Formula & Case & Theory & Remark & Result \\
\hline
single Li atom on free-standing graphene with a six-atom vacancy (one ring removed) whose 6 edge atoms are each terminated by one H & at its adsorption site & r2SCAN+rVV10 & this method missed its lab check & out-of-plane distance from the centre plane of the sheet 1.65 Å \\
one Zr atom on a free-standing pristine MoSe$_{2}$ monolayer with the trigonal prismatic 1H structure & at its adsorption site & r2SCAN+rVV10 & this method missed its lab check & out-of-plane distance from the centre plane of the sheet 3.30 Å \\
one Sr atom on free-standing monolayer 1H-TaS2 with one Ta vacancy & at the transition state for passing through & rev-vdW-DF2 & the highest hop lies on one face, not in the crossing & out-of-plane distance from the centre plane of the sheet 2.78 Å; QTAIM charge of Sr 1.53 e; Hirshfeld magnetic moment of Sr 0.02 μ_B; spin moment of the whole cell (N↑ − N↓) 0.51 μ_B; d$_{min}$(Sr–S) 2.77 Å; d$_{min}$(Sr–Ta) 3.70 Å \\
one Mg atom on free-standing monolayer 1H-MoSe2 with two Se vacancies, one in each face and as close as they can be & at the transition state for passing through & r2SCAN+rVV10 & - & out-of-plane distance from the centre plane of the sheet 0.00 Å; QTAIM charge of Mg 1.47 e; Hirshfeld magnetic moment of Mg 0.03 μ_B; spin moment of the whole cell (N↑ − N↓) 0 μ_B; d$_{min}$(Mg–Mo) 2.54 Å; d$_{min}$(Mg–Se) 2.77 Å \\
one Zn atom on free-standing graphene with a six-atom hole (one ring) whose 6 rim atoms are replaced by O & where it lands & r2SCAN+rVV10 & this method missed its lab check & out-of-plane distance from the centre plane of the sheet 2.12 Å \\
one platinum atom on an unsupported 1H-MoTe$_{2}$ monolayer with a pair of tellurium vacancies stacked directly above one another in the two faces & at its adsorption site & r2SCAN+rVV10 & this method missed its lab check & out-of-plane distance from the centre plane of the sheet 2.02 Å \\
one Mg atom on a free-standing octahedral (1T) PtSe$_{2}$ monolayer missing one Se atom from the upper face and a nearest Se atom from the lower face & at its adsorption site & r2SCAN+rVV10 & this method missed its lab check & out-of-plane distance from the centre plane of the sheet 1.35 Å \\
one palladium atom on an unsupported 1H-NbS$_{2}$ monolayer with a pair of sulfur vacancies stacked directly above one another in the two faces & at its adsorption site & rev-vdW-DF2 & the same calculation in r2SCAN+rVV10 missed its lab check & out-of-plane distance from the centre plane of the sheet 1.34 Å \\